Computed values

## B2 AlPd (110) (Pm-3m), film thickness 4.3 Å
MEAM (force field) results
γ_surf: 1.45 J/m^2

## PtPdGe2 (Pmc21), (010) surface, 12.3 Å film
PET-OMat-S (machine-learned potential) results
γ_surf: 1.35 J/m^2

## Au2Ge2Te5 (11-20) (P-3m1), film thickness 4.2 Å
DFT (PBE) results
γ_surf: 0.20 J/m^2

## theta-tantalum(III) nitride (11-20) (P-6m2), film thickness 5.9 Å
optB86b-vdW results
remark: doubtful: it includes the strain energy of another functional's geometry
γ_surf: 3.53 J/m^2

## YScAl2N4 (11-20) (R-3m), film thickness 7.8 Å
DFT (PBE) results
remark: doubtful: it includes the strain energy of another functional's geometry
γ_surf: 2.14 J/m^2

## GaAlAs2 (11-20) (P3m1), film thickness 6.1 Å
MACE-MPA-0+D3(BJ) (machine-learned potential) results
γ_surf: 0.79 J/m^2

## WMoN (110) (I4_1md), film thickness 4.5 Å
r2SCAN meta-GGA results
remark: doubtful: it includes the strain energy of another functional's geometry
γ_surf: 2.93 J/m^2

## HfZrN2 (11-20) (P-6m2), film thickness 4.7 Å
DFT (PBEsol) results
γ_surf: 2.82 J/m^2

## InCu3O2 (0001) (R-3m), film thickness 9.7 Å
DFT (PBEsol) results
γ_surf: 0.17 J/m^2

## zinc-blende boron monophosphide (110), film thickness 4.8 Å
SCAN results
remark: doubtful: it includes the strain energy of another functional's geometry
γ_surf: 2.23 J/m^2

## corundum-type gallium sesquioxide (0001), film thickness 9.0 Å
PBEsol+D3 results
remark: doubtful: it includes the strain energy of another functional's geometry
γ_surf: 1.73 J/m^2

## CaLi2 (100) (I4/mmm), film thickness 17.1 Å
DFT (PBEsol) results
γ_surf: 0.54 J/m^2

## HgZnS2 (P63mc), (10-10) surface, 6.8 Å film
r2SCAN meta-GGA results
γ_surf: 0.33 J/m^2

## TiTaWMo (Cmm2), (010) surface, 4.5 Å film
SevenNet-l3i5 (machine-learned potential) results
γ_surf: 2.32 J/m^2

## InGaAl3As5 (11-20) (R3m), film thickness 4.1 Å
MACE-MPA-0 (machine-learned potential) results
γ_surf: 0.52 J/m^2

## Pb3S2Se (P-3m1), (11-20) surface, 4.2 Å film
MACE-MPA-0 (machine-learned potential) results
γ_surf: 0.16 J/m^2

## B2 TiRu (110), film thickness 12.9 Å
DFT-LDA results
remark: doubtful: it includes the strain energy of another functional's geometry
γ_surf: 3.02 J/m^2

## InGa2As3 (010) (Cmc2_1), film thickness 10.6 Å
DFT (PBEsol) results
γ_surf: 0.54 J/m^2

## Ti2CO (11-20) (R-3m), film thickness 6.0 Å
MACE-MPA-0 (machine-learned potential) results
γ_surf: 2.67 J/m^2

## ZnGaAl (0001) (R-3m), film thickness 6.9 Å
PET-OMAD-S (machine-learned potential) results
γ_surf: 0.65 J/m^2

## AgTe2Se (100) (I4/mmm), film thickness 5.8 Å
DFT (PBE) results
γ_surf: 0.28 J/m^2

## PdTe2 (P-3m1), (10-10) surface, 10.5 Å film
DFT (PBEsol) results
γ_surf: 0.53 J/m^2

## ZrPtGe2 (Pmn21), (100) surface, 4.1 Å film
PET-MAD-S 1.6 (machine-learned potential) results
γ_surf: 1.24 J/m^2

## PbCl2-type barium difluoride (010), film thickness 4.1 Å
PET-MAD-S 1.6 (machine-learned potential) results
γ_surf: 0.50 J/m^2
expt.: BaF2 (fluorite, Fm-3m): surface energy 0.28 J/m² (controlled cleavage)